DFT results

HSE06 gives HfAl5 (Cmmm) (-1% uniaxial strain along [001]) an atomic volume of 16.8 Å3/atom. PET-OMat-S (machine-learned potential) predicts that Bi2Cu2Ba (P4/nmm, #129) has an atomic volume of 26.3 Å3/atom. PBEsol predicts that CdZn2BeS4 (P-42m, #111) has an atomic volume of 19.1 Å3/atom. r²SCAN+D3(BJ)-ATM gives CuGeAsTe (R3m, #160) an atomic volume of 24.2 Å3/atom.